Calculated properties

Calculations on the (10-10) surface of Sc2In [P63/mmc] (13.0 Å film) with PET-MAD-S 1.6 (machine-learned potential) yield a specific surface energy of 1.39 J m-2.